Computed values

| crystal | system | functional | total magnetic moment per cell [μ_B] | maximum spin magnetic moment on a single atom [μ_B] |
|---|---|---|---|---|
| pyrite-type GeN2 | Br replacing Ge, site fraction 1/8 | DFT-PBEsol | 0.999 | 0.275 |